{"compound": "1T-hafnium disulfide", "space_group": "P-3m1", "system": "I incorporated on the S sublattice", "method": "DD-RSH-CAM", "remark": "this charge state isn't settled", "d_min(I–Hf), q = +1 [Å]": 2.95, "I dopant offset from the lattice site at q = +1 [Å]": 0.35, "d_min(I–Hf), q = 0 [Å]": 2.94, "I dopant offset from the lattice site at q = 0 [Å]": 0.34}